First-principles data

aqueous acid attack by H3O⁺ on cluster-modeled Ta2O5 (TaO(OH)2-OTaO(OH)2) with hydrolytic Ta-O bond rupture (with 4 extra water molecules treated explicitly, 1 mol L⁻¹ etchant, via hydrolysis) was studied in ωB97M-V/SMD//B3LYP-D4 (remark: this method missed its lab check; the metal has fewer neighbors than in many solids, so may react far more easily than its film; the metal may hold too few waters; ωB97M-V's barriers on metals are below measured ones; forms with a further bridge, which can be much lower, were left out), where its implicit solvation contribution to the free energy barrier at 25 °C equals -39.3 kJ mol⁻¹, its zero-point vibrational energy (ZPVE) contribution to the Gibbs energy of activation at 25 °C equals -1.6 kJ mol⁻¹, its thermal enthalpy component of the free energy barrier at 25 °C equals -1.6 kJ mol⁻¹ and its −TΔS contribution to ΔG‡ at 25 °C equals 2.6 kJ mol⁻¹.